First-principles data

compound; space group; system; method; remark; largest spin moment on one atom [μB]
(010)-oriented Fe2HfO6Pb surface; #31; 11.1 Å thick film; r²SCAN+rVV10; not the ground state; 4.035
Ba2LaRuO6; P-1; Rb substituting for Ba, 1 in 6; r²SCAN+rVV10; "not the ground state; doubtful: differences from other cells or methods may come from unequal k-meshes, smearings or other settings"; 1.643